DFT results

Hf4InAlC2 in P-6m2; PBE; volume 17 Å³ per atom
BiSc6InN8 in C2/m; PBEsol; theoretical band gap 0.0 eV
BaCuHfO4 in I4mm, at 8 GPa; PBEsol; volume 13 Å³ per atom
InGa3Al2P6 in Cm; GFN1-xTB (tight binding) (remark: without LO-TO splitting); top optical phonon 394 cm⁻¹
La11Ni4Hg9 in Cmmm; PBE; net moment 0.0 μB per atom
RhPd in P4/mmm, -3.6% uniaxial strain along [110]; PBEsol; mean transverse strain 1.443 %
HfSi5N8 in Pm; GFN1-xTB (tight binding); volume 12 Å³ per atom
Ag2TaNbO6 in R3; SevenNet-0 (machine-learned potential); bulk modulus 124 GPa
HfWO5 in Pmn21, -0.5% biaxial strain in the (010) plane; PBEsol; lattice constant a 3.815 Å; lattice constant b 3.913 Å; lattice constant c 13.14 Å; density 7.486 g/cm³; mean distance to the nearest neighbour 1.889 Å; shortest distance from Hf to its first shell of neighbours 1.968 Å
Li4TiO4 in Cmcm, -1% uniaxial strain along [001]; LDA (remark: doubtful); hole mass (harmonic mean over directions) 2.304 m_e
In3GaSe3S, two-dimensional (2D) nanosheet, +0.75% biaxial strain in its plane; HSE06@PBE; ionization potential 6.4 eV
alpha-V2O5; HSE06+D3(BJ); theoretical band gap 3.4 eV [experiment: band gap 2.34 eV]
Sc3InN4 in Cmmm; PBEsol; hole mass (harmonic mean over directions) 0.425 m_e
hexagonal BN, +1.6% uniaxial strain along [1-100]; r2SCAN; mean electron mass 0.54 electron masses
V6SnGe in Pm-3, -3% biaxial strain in the (001) plane; SevenNet-0 (machine-learned potential); volume 14 Å³ per atom
InBN2 in P-4m2; revPBE; energy of formation 0.0 eV per atom